{"compound": "YHfInAl", "space_group": "P4mm, no. 99", "method": "GGA-PBEsol", "remark": "without LO-TO splitting", "highest zone-center phonon [cm⁻¹]": 280}
{"compound": "In5P3AsSb", "space_group": "R3m", "method": "r²SCAN", "remark": "without LO-TO splitting", "highest zone-center phonon [cm⁻¹]": 322}
{"compound": "K2Li2PtO4", "space_group": "C2/m, no. 12", "system": "uniaxial strain ε = +1% along [001]", "method": "MACE-MPA-0 (machine-learned potential)", "remark": "without LO-TO splitting", "highest zone-center phonon [cm⁻¹]": 640}
{"compound": "HfSnS2Te2", "space_group": "P3m1", "method": "rev-vdW-DF2", "remark": "without LO-TO splitting", "highest zone-center phonon [cm⁻¹]": 281}